Relaxed structures from a DFT study of Li on Mg's site next to Li on Mg's site in MgO (Fm-3m)

They can include metastable forms, forms that only their symmetry keeps from distorting, and reference structures, such as a clean host or a free molecule. Many lattices were held, and may come from another functional. Learned potentials proposed many of the starting structures, and made any amorphous part.

A supercell with the defect (2 Li, 78 Mg and 80 O atoms, charge -1, net moment 1 μB), relaxed in HSE06:
160
Lattice="4.2038 8.4076 -8.4076 8.4076 8.4076 4.2038 8.4076 -8.4076 4.2038" pbc="T T T"
Mg 4.168 6.342 -6.37
O 8.413 4.197 -6.298
O 6.31 6.305 -6.301
Mg 6.278 8.406 -6.332
O 8.414 8.408 -6.301
O 8.46 2.051 -4.205
Mg 10.585 2.177 -4.205
O 2.102 4.201 -4.201
Mg 4.199 4.211 -4.214
O 6.321 4.189 -4.206
Mg 8.415 4.216 -4.207
O 10.508 4.226 -4.205
O 4.209 6.301 -4.195
Mg 6.296 6.31 -4.215
O 8.408 6.307 -4.205
Mg 10.51 6.314 -4.206
O 6.307 8.409 -4.202
Mg 8.4 8.411 -4.21
O 10.51 8.407 -4.203
O 8.4 10.504 -4.204
Mg 10.506 10.511 -4.204
O 10.504 12.553 -4.203
Mg 12.583 12.635 -4.203
O 8.409 -0.004 -2.109
Mg 10.536 -0.026 -2.085
O 12.601 0.007 -2.061
O 2.104 2.104 -2.104
Mg 4.199 2.099 -2.099
O 6.316 2.097 -2.112
Mg 8.423 2.087 -2.103
O 10.514 2.101 -2.109
Mg 12.616 2.073 -2.131
O 14.715 2.104 -2.102
O 4.208 4.201 -2.106
Mg 6.309 4.2 -2.104
O 8.413 4.196 -2.112
Mg 10.515 4.211 -2.094
O 12.609 4.212 -2.098
Mg 14.715 4.202 -2.102
O 6.308 6.302 -2.107
Mg 8.406 6.307 -2.103
O 10.509 6.308 -2.103
Mg 12.609 6.306 -2.1
O 14.705 6.307 -2.108
Mg 16.846 6.3 -2.073
Mg 6.306 8.41 -2.106
O 8.407 8.408 -2.105
Mg 10.507 8.41 -2.1
O 12.61 8.408 -2.103
Mg 14.707 8.401 -2.108
O 16.816 8.404 -2.098
Mg 8.41 10.515 -2.106
O 10.509 10.503 -2.097
Mg 12.604 10.514 -2.104
O 14.721 10.505 -2.094
Mg 10.512 12.637 -2.127
O 12.612 12.607 -2.098
Mg 14.706 12.619 -2.109
Mg 6.309 -2.103 -0.007
O 8.402 -2.101 0.003
Mg 10.513 -2.105 -0.002
Li 0.141 -0.018 0.001
O 2.159 0.007 0.001
Mg 4.202 0.003 0.001
O 6.309 0.001 -0.003
Mg 8.41 -0.005 -0.002
O 10.502 0.007 0.014
Mg 12.613 -0.002 -0.003
Mg 2.081 2.082 0
O 4.213 2.109 -0.003
Mg 6.309 2.107 0.002
O 8.411 2.1 -0.004
Mg 10.514 2.102 0.001
O 12.608 2.106 0.005
Mg 14.711 2.103 -0.006
Mg 4.207 4.204 0.003
O 6.309 4.2 -0.007
Mg 8.405 4.212 0.009
O 10.507 4.203 0
Mg 12.607 4.197 -0.001
O 14.703 4.195 0
Mg 16.836 4.225 -0.001
Li 18.938 6.159 0.001
Mg 6.31 6.303 0
O 8.409 6.302 -0.012
Mg 10.497 6.31 0.013
O 12.605 6.304 0.001
Mg 14.698 6.286 0
O 16.748 6.297 0
Mg 16.743 8.332 -0.001
Mg 8.409 8.406 0.001
O 10.511 8.408 -0.002
Mg 12.599 8.406 0.006
O 14.694 8.409 -0.002
O 18.831 8.493 0
Mg 10.504 10.512 0
O 12.611 10.51 0
Mg 14.7 10.502 -0.002
Mg 6.313 -4.197 2.093
O 8.408 -4.195 2.097
Mg 10.509 -4.208 2.102
Mg 4.199 -2.096 2.097
O 6.305 -2.099 2.101
Mg 8.41 -2.101 2.098
O 10.51 -2.1 2.103
Mg 12.613 -2.105 2.099
Mg 6.304 0.003 2.1
O 8.407 0 2.103
Mg 10.51 0.002 2.102
O 12.61 0.001 2.102
Mg 4.204 2.103 2.1
O 6.308 2.096 2.095
Mg 8.405 2.108 2.105
O 10.509 2.104 2.105
Mg 12.611 2.105 2.102
O 14.712 2.104 2.102
O 4.204 4.202 2.1
Mg 6.309 4.23 2.128
O 8.406 4.201 2.1
Mg 10.498 4.215 2.111
O 12.608 4.203 2.104
Mg 14.715 4.206 2.099
O 16.813 4.203 2.103
O 6.3 6.316 2.061
O 10.51 6.308 2.101
Mg 12.603 6.308 2.108
O 14.704 6.304 2.107
Mg 16.845 6.301 2.072
O 18.911 6.316 2.143
O 8.396 8.415 2.061
Mg 10.48 8.406 2.13
O 12.615 8.409 2.098
Mg 14.707 8.401 2.107
Mg 8.37 6.343 2.167
O 8.416 -6.237 4.203
Mg 8.428 -4.189 4.203
O 10.52 -4.195 4.202
O 8.409 -2.096 4.202
Mg 10.52 -2.102 4.207
O 12.611 -2.101 4.197
Mg 8.408 0.003 4.203
O 10.512 0.001 4.204
Mg 12.615 -0.006 4.203
O 14.707 0.007 4.188
O 8.415 2.094 4.206
Mg 10.508 2.108 4.206
O 12.614 2.1 4.208
Mg 14.721 2.102 4.202
O 16.814 2.107 4.199
O 10.514 4.199 4.208
Mg 12.607 4.207 4.205
O 14.712 4.202 4.205
Mg 16.821 4.203 4.202
O 8.427 6.284 4.205
Mg 10.484 6.334 4.205
O 12.617 6.3 4.207
Mg 14.738 -0.025 6.287
Mg 12.626 2.088 6.306
O 14.718 2.102 6.311
Mg 16.82 2.073 6.333
